Relaxed structures from a DFT study of these cases:
- a layer of atomic F on the stepped Ir(211) surface; 5.5 F atoms/nm²
- subsurface interstitial F under the stepped Ir(211) surface
- inward diffusion of F at the stepped Ir(211) surface
- outward diffusion of F at the stepped Ir(211) surface
- the transition state for diffusion of F into the stepped Ir(211) surface

They can include metastable forms, forms that only their symmetry keeps from distorting, and reference structures, such as a clean host or a free molecule. Many lattices were held, and may come from another functional. Learned potentials proposed many of the starting structures, and made any amorphous part.

A slab (4 F and 56 Ir atoms), relaxed in rev-vdW-DF2 with the first 16 atoms held:
60
Lattice="8.6346 0 0 -1.7269 8.4602 0 0 0 23.7" pbc="T T F"
Ir 4.317 1.762 5.5
Ir 6.044 3.878 5.5
Ir -0.864 5.993 5.5
Ir 0.864 8.108 5.5
Ir 6.908 1.41 6.288
Ir 0 3.525 6.288
Ir 1.727 5.64 6.288
Ir 3.454 7.755 6.288
Ir 0.864 1.058 7.076
Ir 2.59 3.173 7.076
Ir 4.317 5.288 7.076
Ir 6.044 7.403 7.076
Ir 3.454 0.705 7.865
Ir 5.181 2.82 7.865
Ir 6.908 4.935 7.865
Ir 0 7.05 7.865
Ir 6.065 0.334 8.628
Ir 7.792 2.456 8.623
Ir 0.884 4.576 8.617
Ir 2.608 6.683 8.621
Ir 1.739 2.106 9.423
Ir 3.45 4.224 9.424
Ir 5.184 6.333 9.424
Ir -1.712 8.446 9.439
Ir 4.325 1.761 10.206
Ir 6.044 3.874 10.216
Ir -0.857 5.993 10.208
Ir 0.87 8.103 10.208
Ir 6.926 1.405 10.963
Ir 0.01 3.522 10.958
Ir 1.738 5.649 10.981
Ir 3.461 7.762 10.977
Ir 0.86 1.045 11.812
Ir 2.595 3.168 11.763
Ir 4.314 5.305 11.782
Ir 6.052 7.405 11.811
Ir 5.181 2.815 12.546
Ir 6.906 4.946 12.529
Ir 3.426 0.689 12.583
Ir -0.026 7.066 12.563
Ir 6.061 0.327 13.312
Ir 7.839 2.448 13.32
Ir 0.913 4.564 13.348
Ir 2.581 6.697 13.402
Ir 1.778 2.131 14.136
Ir 3.505 4.219 14.173
Ir 5.214 6.354 14.183
Ir 6.042 3.847 14.847
Ir -0.862 5.949 14.849
Ir 4.332 1.78 14.855
Ir 0.818 8.128 14.881
Ir 6.946 1.397 15.468
Ir -0.06 3.546 15.576
Ir 1.692 5.645 15.624
Ir 3.551 7.761 15.635
Ir 6.258 7.706 16.022
F -0.479 8.361 16.638
F 0.163 3.084 17.43
F 1.934 5.462 17.507
F 3.184 8.024 17.517
